First-principles data

r²SCAN run on hexagonal triiron aluminide (0001) (P6₃/mmc), 10.3 Å thick finished: surface energy = 2.07 J/m2
GGA-PBEsol run on tetragonal Zr₄PdAu (110) (P4/mmm), 7.0 Å thick finished: surface energy = 1.92 J/m2
PET-OMat-S (machine-learned potential) run on tetragonal CoPt₃ (110) (P4/mmm), 5.8 Å thick finished: surface energy = 2.11 J/m2
HSE run on RhInBi (F-43m), (110) surface, 20.5 Å film (remark: doubtful: it includes the strain energy of another functional's geometry) finished: surface energy = 0.79 J/m2
HSE03 run on tetragonal Ta₂MoSi₂ (100) (P4/mbm), 6.5 Å thick (remark: doubtful: it includes the strain energy of another functional's geometry) finished: surface energy = 2.56 J/m2
GGA-PBEsol run on hexagonal radium oxide (11-20) (P6₃/mmc), 3.9 Å thick finished: surface energy = 0.28 J/m2
r²SCAN run on hexagonal Sc₆ZnBi₂ (10-10) (P-62m), 13.5 Å thick finished: surface energy = 1.05 J/m2
EAM (force field) run on rhombohedral Ni₃AgAl₄ (11-20) (R3m), 6.8 Å thick finished: surface energy = 1.20 J/m2
LDA run on orthorhombic Ag₂SnS₂Te (100) (Cmc2₁), 12.3 Å thick (remark: doubtful: it includes the strain energy of another functional's geometry) finished: surface energy = 0.30 J/m2
r²SCAN run on rhombohedral InGa₃N₂As₂ (11-20) (R3m), 3.6 Å thick finished: surface energy = 0.05 J/m2
LDA run on Zn2SiO4 (I-42m), (101) surface, 12.1 Å film (remark: doubtful: it includes the strain energy of another functional's geometry) finished: surface energy = 0.78 J/m2
GGA-PBEsol run on cubic UCo (110) (I2₁3), 4.4 Å thick finished: surface energy = 2.23 J/m2